Q: What does GGA-PBEsol give for MnGaSbS [R3m] (remark: not the ground state)?
A: The net magnetic moment μ is 1.23 μB per atom.